{"formula": "one Hf atom on substrate-free graphene with a V6 hole (one C6 ring removed) and one H attached to each of its 6 rim atoms", "xc": "HSE06+rVV10 on r²SCAN+rVV10 geometries", "remark": "the same calculation in r2SCAN+rVV10 missed its lab check; a lower state that displaces an atom of the sheet isn't counted", "binding energy at the most stable site, relative to the free atom (positive = bound) [eV]": 2.16, "energy of the most strongly bound site measured from the adatom state on the pristine sheet [eV]": -0.53}